Simulation summary

Calculations on CsCm(SeO$_4$)$_2$ (space group P$\bar{3}$) with r2SCAN shifted to the HSE06 gap yield an ordinary refractive index at 589 nm of 1.64 and a c-axis refractive index at 589 nm of 1.67.

Calculations on C$_{32}$H$_{36}$Br$_2$N$_4$ (space group P$\bar{1}$) with r2SCAN+rVV10 yield an occupation n_2p per C atom of 2.8, an occupied C 2p band center relative to the valence band maximum of -5.16 eV, an occupation n_1s per H atom of 0.7, an occupied H 1s band center relative to the valence band maximum of -5.52 eV, an occupation n_2p per N atom of 3.6 and an occupied N 2p band center relative to the valence band maximum of -4.90 eV.

With DFT-r2SCAN, we obtain for Zn2Fe2OTe3 (space group P-4m2) an electron effective mass of 1.70 m0.

Calculations on Ca2Fe(BO3)2 (space group P-1) with r2SCAN+U yield a Pugh's ductility index (B/G) of 2.99, a longitudinal acoustic velocity of 6.77 km/s, a transverse sound velocity of 3.26 km/s, a v$_m$ of 3.66 km/s, a Debye temperature θ$_D$ of 496 K and a lower limit of lattice thermal conductivity of 1.5 W/m-K.

Calculations on Na$_3$Pa$_2$NbN$_6$ (space group C2/m) with DFT-r2SCAN yield an electron density-of-states effective mass of 1.5 m0, a N$_c$ at 300 K of 4.7e+19 cm^-3, an energy separation between the two lowest conduction bands of 0.68 eV, a hole effective mass m$_p$* of 1.5 m0, a valence band DOS mass of 3.7 m0 and a valence-band effective DOS at 300 K of 1.8e+20 cm^-3.

Calculations on NaPuBr6 (space group R-3) with r2SCAN+U yield a formation energy per atom of -1.3 eV per atom.

With DFT-r2SCAN, we obtain for Ni2Ir (space group Cmcm) a density of states at the Fermi level with spin-orbit coupling of 1.32 per eV per atom and an E$_{coh}$ with spin-orbit coupling of 5.15 eV per atom.

With DFT-r2SCAN, we obtain for La6ZnIn (space group I4/mmm) a g(E$_F$) of 0.78 per eV per atom.

With r2SCAN+SOC, we obtain for KLaTe$_2$ (space group R$\bar{3}$m) a spin-orbit splitting energy Δ$_0$ of the valence band of 0.79 eV, a valence-band spin splitting of 0.00 meV, a valence-band spin-splitting coefficient α of 0.00 eV Å, a spin-orbit-induced spin splitting in the conduction band of 0.00 meV and a spin-splitting coefficient α$_{CB}$ of 0.00 eV Å.

Calculations on NiPdSe$_2$ (space group P$\bar{1}$) with DFT-r2SCAN yield a formation energy per atom of -0.3 eV per atom.

Calculations on CaNb$_6$Sn$_6$ (space group P6/mmm) with DFT-r2SCAN yield a density of states at the Fermi level with spin-orbit coupling of 0.38 per eV per atom.

Calculations on La$_2$NiPdC (space group P4/mmm) with DFT-r2SCAN (remark: metallic, and in good metals electrons carry most of the heat) yield a Pugh's ductility index (B/G) of 2.63, a longitudinal acoustic velocity of 4.47 km/s, a transverse sound velocity of 2.24 km/s, a v$_m$ of 2.52 km/s, a Debye temperature θ$_D$ of 274 K and a lower limit of lattice thermal conductivity of 0.66 W/m-K.

Calculations on HfTi$_2$Ni (space group P4/mmm) with DFT-r2SCAN yield an absorptive part of the interband relative permittivity at 3 eV of 16 and an absorptive part of the interband relative permittivity at 5 eV of 8.6.

With DFT-r2SCAN, we obtain for Y$_4$Ta$_2$Al$_3$C$_3$ (space group C2/c) a shortest Ta–C bond length of 2.13 Å, a shortest Y–C bond length of 2.49 Å and an Al–Al nearest-neighbor distance of 2.61 Å.

Calculations on Mg$_2$SbN (space group R$\bar{3}$m) with DFT-r2SCAN yield a 5s-projected local density of states at the Fermi level per eV per antimony atom of 0.035, a 5p-projected local density of states at the Fermi level per eV per antimony atom of 0.33 and a 2p-projected local density of states at the Fermi level per eV per nitrogen atom of 0.016.

Calculations on CoNiPd (space group C2/m) with DFT-r2SCAN yield a volume per atom of 12 A^3/atom.

With DFT-r2SCAN, we obtain for CaPdZn (space group C2/m) an absorptive part of the interband relative permittivity at 3 eV of 6.9 and an absorptive part of the interband relative permittivity at 5 eV of 3.8.

Calculations on PbLa2Cl8 (space group C2/m) with r2SCAN shifted to the HSE06 gap+SOC yield a direct absorption edge (α = 1 μm⁻¹) of 4.32 eV, a calculated offset of the absorption onset above the band gap of 0.35 eV, a direct absorption edge (α = 10 μm⁻¹) of 4.51 eV, a direct absorption coefficient at 589 nm of 0.00 per μm and a maximum theoretical PV efficiency for a 0.5-micrometer-thick absorber (direct absorption only) of 0.0 %.

With DFT-r2SCAN, we obtain for Ti$_6$Ni$_7$ (space group R$\bar{3}$m) a calculated E$_g$ of 0.0 eV.

Calculations on Tl2BrCl (space group Fm-3m) with r2SCAN+SOC yield a valence-band spin splitting of 0.00 meV, a valence-band spin-splitting coefficient α of 0.00 eV Å, a spin-orbit-induced spin splitting in the conduction band of 0.00 meV and a spin-splitting coefficient α$_{CB}$ of 0.00 eV Å.

Calculations on Ta$_2$NiTe$_5$ (space group Cmcm) with r2SCAN+rVV10 yield an occupation n_3d per Ni atom of 8.9, a nickel 3d band centre (filled states only, Fermi level at zero) of -2.12 eV, an occupation n_5d per Ta atom of 4.0, a tantalum 5d band centre (filled states only, Fermi level at zero) of -2.89 eV, an occupation n_5s per Te atom of 1.8 and a tellurium 5s band centre (filled states only, Fermi level at zero) of -11.57 eV.

Calculations on HfCuAgZn (space group F$\bar{4}$3m) with DFT-r2SCAN yield an average Bader volume of Hf of 14.0 Å3, an average Bader volume of Cu of 15.9 Å3, an average Bader volume of Ag of 19.2 Å3 and an average Bader volume of Zn of 14.3 Å3.

With r2SCAN+rVV10, we obtain for Sr$_3$YS$_4$ (space group Cmmm) an yttrium electric field gradient (V$_{zz}$) of 0.82 ×10²¹ V/m² and an Y-site field-gradient asymmetry parameter of 0.93.

With r2SCAN+rVV10, we obtain for Y$_5$SbS$_5$ (space group C2/m) (remark: metallic, and in good metals electrons carry most of the heat) a Pugh's ductility index (B/G) of 1.59, a longitudinal acoustic velocity of 5.47 km/s, a transverse sound velocity of 3.20 km/s, a v$_m$ of 3.55 km/s, a Debye temperature θ$_D$ of 363 K and a lower limit of lattice thermal conductivity of 0.78 W/m-K.

With DFT-r2SCAN, we obtain for LaYIn$_2$ (space group P4/mmm) a 450 nm reflectance of 61 %, a 550 nm reflectance of 61 %, a 633 nm reflectance of 61 % and a 650 nm reflectance of 62 %.

Calculations on C18H26N2Se2Sn (space group C2) with r2SCAN+rVV10 yield a mean Bader charge on nitrogen atoms of -1.33 e, a mean Bader charge on hydrogen atoms of 0.03 e, a mean Bader charge on tin atoms of 1.46 e, a mean Bader charge on carbon atoms of 0.06 e and a mean Bader charge on selenium atoms of -0.24 e.

Calculations on SrCa$_5$Br$_{12}$ (space group C2/m) with DFT-HSE06 yield a bandgap calculated with spin–orbit coupling (SOC) of 5.68 eV.

With DFT-r2SCAN, we obtain for LaMg$_2$GaSi (space group I4mm) a bulk elastic modulus of 64 GPa.

With r2SCAN+rVV10, we obtain for K$_3$Pu$_2$HfSe$_6$ (space group C2/m) a volume per atom of 28 A^3/atom.

With DFT-r2SCAN, we obtain for HfZrPt4Al2 (space group P-6m2) an average Bader volume of Hf of 13.0 Å3, an average Bader volume of Zr of 13.0 Å3, an average Bader volume of Pt of 24.5 Å3 and an average Bader volume of Al of 6.2 Å3.

With DFT-r2SCAN, we obtain for SrYIO$_6$ (space group P$\bar{3}$1c) a calculated minimum direct band gap of 3.51 eV and a bandgap calculated with spin–orbit coupling (SOC) of 3.42 eV.

With r2SCAN+rVV10, we obtain for C$_6$H$_{12}$N$_5$NaO$_5$ (space group P$\bar{1}$) a shortest O–H bond length of 0.98 Å, a shortest C–H bond length of 1.08 Å, a shortest O–N bond length of 1.31 Å, a N–N nearest-neighbor distance of 1.32 Å, a shortest C–N bond length of 1.34 Å and a C–C nearest-neighbor distance of 1.37 Å.